{"formula": "Lu4Os7Ge6", "sg": "Im-3m", "xc": "DFT (r2SCAN)", "magnetic moment per atom [μ_B/atom]": 0.09}